compound & symmetry & system & method & result & experiment \\
\hline
orthorhombic InAuO & Cmme & at 9 GPa & PBEsol & lattice constant a 6.088 angstrom; unit-cell parameter b 8.567 angstrom; unit-cell parameter c 3.889 angstrom; volumetric mass density 10.73 g/cm3; average nearest-neighbor distance 2.100 angstrom & - \\
hexagonal Sr$_2$Pd$_5$Cd$_5$ & P$\bar{6}$m2 & - & PBE & lattice constant a 5.749 angstrom; unit-cell parameter c 9.252 angstrom; volumetric mass density 7.960 g/cm3; average nearest-neighbor distance 2.884 angstrom & - \\
trigonal LaVBiO$_6$ & P$\bar{3}$1c & - & PBE+U & lattice constant a 5.473 angstrom; unit-cell parameter c 10.22 angstrom & - \\
Cu2FeSnSe4 & Fmm2 & -1.6% biaxial strain in the (100) plane & PBE & lattice constant a 8.261 angstrom; unit-cell parameter b 8.025 angstrom; unit-cell parameter c 11.17 angstrom; volumetric mass density 5.540 g/cm3; average nearest-neighbor distance 2.434 angstrom; minimum first-shell distance around Se 2.397 angstrom & unstrained Cu2FeSnSe4 (tetragonal, I-42m): density 5.59 g/cm³ (calculated from X-ray cell) \\
HfPt2NiSi4 & Pm & - & r²SCAN & lattice constant a 5.615 angstrom; unit-cell parameter b 3.646 angstrom; unit-cell parameter c 6.013 angstrom; volumetric mass density 9.983 g/cm3; average nearest-neighbor distance 2.399 angstrom; ∠(a, c) of the conventional cell 91.92 degrees & - \\
tetragonal Sr$_2$TiVO$_6$ & P4/mmm & - & r²SCAN & lattice constant a 3.870 angstrom; unit-cell parameter c 7.799 angstrom; volumetric mass density 5.260 g/cm3; average nearest-neighbor distance 2.094 angstrom; minimum first-shell distance around Sr 2.737 angstrom; distance from strontium to the furthest atom in its first coordination sphere 2.753 angstrom & - \\
orthorhombic InGaAlP$_3$ & Imm2 & +2% biaxial strain in the (001) plane & PBE & lattice constant a 4.070 angstrom; unit-cell parameter b 4.076 angstrom; unit-cell parameter c 16.67 angstrom; volumetric mass density 3.657 g/cm3; average nearest-neighbor distance 2.440 angstrom; minimum first-shell distance around Al 2.409 angstrom & - \\
trigonal GaAlAsSb & P3m1 & -1% biaxial strain in the (0001) plane & LDA & lattice constant a 4.075 angstrom; unit-cell parameter c 6.820 angstrom; volumetric mass density 4.968 g/cm3; average nearest-neighbor distance 2.473 angstrom; minimum first-shell distance around Ga 2.435 angstrom; distance from gallium to the furthest atom in its first coordination sphere 2.552 angstrom & - \\